Calculated properties

formula & system & functional & remark & quadrupole coupling C_Q of ⁶⁷Zn [MHz] \\
\hline
InGaZnO$_4$ quenched into the amorphous state at 270 K ps⁻¹ & Zn atom (bonded to 4 O; 3.65 Å from the defect) at interstitial H (charge -1; as a hydroxyl; nearest metals Zn at 2.4 Å, Ga at 2.4 Å, Ga at 2.5 Å, In at 2.7 Å and Zn at 2.7 Å) & LAK on r2SCAN geometries & such values missed their lab check; a learned potential made the glass; the structure isn't a minimum in HSE06; it may ionize in a larger cell; metals trap two of the electrons, and in HSE06 such forms are almost never as stable as charge +1 & 21.8 \\